molybdenum ditelluride (MoTe2) (#12) by r2SCAN+rVV10 => electrons per atom (filled shells, Mo 4d) 5.4, band centre from the Fermi level (filled shells, Mo 4d) -2.64 eV, electrons per atom (filled shells, Te 5s) 1.8, band centre from the Fermi level (filled shells, Te 5s) -11.48 eV, electrons per atom (filled shells, Te 5p) 4.1, band centre from the Fermi level (filled shells, Te 5p) -3.19 eV
KNpO5Ti (#15) by DFT (r2SCAN) => electron mass (at 4° from c) 1.5 m_e, electron mass (along b) 16 m_e, electron mass (at 4° from the normal to the bc plane) 26 m_e
Au7YZn5 (#44) by DFT (r2SCAN) => reflectance (450 nm) 65 %, reflectance (550 nm) 71 %, reflectance (633 nm) 73 %, reflectance (650 nm) 74 %
Cl2Gd2Ge (#164) by r2SCAN+rVV10 => mean spins with what they induce (Gd) 7 μB
Ag4GaZn (#25) by DFT (r2SCAN) => plasma frequency 7.28 eV, rms Fermi velocity 12.7 ×10⁵ m/s, resistivity times mean free path 12.2 ×10⁻¹⁶ Ω m², lowest plasma frequency 6.48 eV, highest plasma frequency 7.89 eV, resistivity times mean free path along best axis 10.8 ×10⁻¹⁶ Ω m²
AuCuPt2 (#166) by DFT (r2SCAN) => interband ε2 (3 eV) 9.5, interband ε2 (5 eV) 4.9
Y4CTe2S (P2/m) by DFT (r2SCAN) => resistivity times mean free path along worst axis 70.1 ×10⁻¹⁶ Ω m²
LaPd2SbSn (#129) by DFT (r2SCAN) => bulk modulus 101 GPa
B2Co5FeZn2 (#127) by DFT (r2SCAN) => mean Bader basin volume (Fe) 10.9 Å³, mean Bader basin volume (Co) 11.0 Å³, mean Bader basin volume (Zn) 10.7 Å³, mean Bader basin volume (B) 7.5 Å³
ordered Nb2W0.5Mo2.5 (#123) by DFT (r2SCAN) => permittivity at 633 nm (ε1) -3.4, permittivity at 633 nm (ε2) 22
BaGa3Sn (#107) by DFT (r2SCAN) => mean Bader charge (Ba) 1.27 e, mean Bader charge (Ga) -0.25 e, mean Bader charge (Sn) -0.53 e
orthorhombic GaLuO3 by DFT (r2SCAN) => quadrupole coupling size (Ga) 7.06 MHz, highest NQR line (Ga) 3.91 MHz